Computed values

We ran r2SCAN on BiCuSr (P-6m2) and found that its formation energy is -0.60 eV per atom.